Calculated properties

- GaAlNAs [R3m]: DFT (r2SCAN) density of states within about 0.2 eV of the Fermi level 0.114 states/eV per atom
- L12 NbRu$_{3}$ [#221]: TPSS formation energy -0.10 eV/atom
- alpha-Mg$_{3}$Bi$_{2}$ [#164]: DFT (r2SCAN) volume 27.9 Å³/atom
- MgZn$_{3}$O$_{4}$ [#156], (11$\bar{2}$0) biaxial strain, ε$_{∥}$ = +2.4%, ε$_{⊥}$ = 0: PET-OMat-S (machine-learned potential) lowest optical phonon at the zone centre (negative if imaginary) 76.35 cm⁻¹
- Cd$_{2}$OTe [#156]: PBEsol+D3(BJ) density of states within about 0.2 eV of the Fermi level 0.258 states/eV per atom
- LaBiAl2O6 [R32]: DFT-PBE volume 11.1 Å³/atom
- InAl$_{2}$Sb$_{3}$ [#1], [001] axis strained by +4.5%, remaining dimensions unchanged: r2SCAN+D3(BJ)-ATM electron effective mass 0.16 m_e
- InGaSe3 [R32], on the lattice of InGaS3: DFT-PBEsol shear modulus (Hill average) 20.00 GPa, Young's modulus (Hill average) 57.18 GPa, elastic constant C11 179.9 GPa, elastic constant C12 136.2 GPa, elastic constant C13 109.4 GPa, elastic constant C33 160.7 GPa
- hcp Ti, uniaxial [1$\bar{1}$00] strain of +1.5%: WC density of states within about 0.2 eV of the Fermi level 1.117 states/eV per atom
- GaGe$_{2}$SbTe$_{5}$ [#156]: rev-vdW-DF2 volume 28.4 Å³/atom
- ThPt$_{2}$ [#227], using the ThIr$_{2}$ cell parameters: DFT-PBEsol Poisson's ratio (Hill average) 0.328, longitudinal speed of sound in a polycrystal 4.406 km/s, transverse speed of sound in a polycrystal 2.227 km/s, elastic Debye temperature 281.5 K
- ScAl3O6 [R3]: PBE0 theoretical band gap 7.94 eV